{"compound": "ScIn2N3", "space_group": "P-3m1", "system": "-1.5% biaxial strain in the (0001) plane, other dimensions held", "method": "r2SCAN", "energy relative to the unstrained cell [meV/atom]": 9.345, "mean in-plane stress, positive in tension [GPa]": -7.915}
{"compound": "ordered Ga₀.₅Al₀.₅BSb₂", "space_group": "Pmm2, no. 25", "system": "+2% equibiaxial strain in (001)", "method": "PET-OMat-S (machine-learned potential)", "energy relative to the unstrained cell [meV/atom]": 6.058, "mean in-plane stress, positive in tension [GPa]": 2.022}